[r²SCAN on HSE06 geometries] cubic boron nitride, complex formed by a substitutional carbon impurity at the nitrogen site and a nitrogen vacancy defect, charge -1, spin 1/2, about Cs symmetry, nucleus: B with 3 N at 1.53 to 1.64 Å, 2.62 Å from the atom with the most spin, mean of 2 alike: ¹¹B nuclear quadrupole coupling eQV_zz/h = -0.67 MHz, atomic spin population (Voronoi partitioning) = 0.168 electrons